Calculated properties

The point defect Al_Zn in monoclinic La6Ru2Zn [C2/m] (substituted fraction x = 1/4) was studied in r²SCAN, where its DOS within ~0.4 eV of E_F equals 0.949 states/eV per atom.
Within r²SCAN, V5Al3 [C2/m] is found to have a DOS within ~0.4 eV of E_F of 0.809 states/eV per atom.